DFT results

Task: estimate the GGA-PBE result for NiBe2B (Fm-3m).
Answer: net moment 0.00 μB per atom

Q: What does r²SCAN give for Li2BaMg(PO4)2 (P-3)?
A: The net moment is 0.00 μB per atom.

Task: estimate the r²SCAN result for Pt2SeBr2 (C2/c).
Answer: net moment 0.00 μB per atom

Task: estimate the r²SCAN result for BaAgRuO5 (Imma).
Answer: net moment 0.30 μB per atom

Q: What does r²SCAN give for CsMnS2 (P-1)?
A: The net moment is 0.00 μB per atom.

Task: estimate the r2SCAN+U result for Na3Fe4O8 (P-4).
Answer: net moment 0.07 μB per atom

Task: estimate the HSE result for Fe2O(AsO4) (C2/c).
Answer: net moment 0.00 μB per atom

Task: estimate the GGA-PBE result for SiO2 (F-43m).
Answer: net moment 0.00 μB per atom

Q: What does PBE0 give for Be2ScF7 (Pa-3)?
A: The net moment is 0.00 μB per atom.

Q: What does r2SCAN+rVV10 give for Cs4NaBr3 (Im-3m)?
A: The net moment is 0.00 μB per atom.

Q: What does r2SCAN+rVV10 give for CsMnHfSbTe2 (Cmcm)?
A: The net moment is 0.00 μB per atom.

Q: What does r²SCAN give for Li2CaGeO4 (Pmn21)?
A: The net moment is 0.00 μB per atom.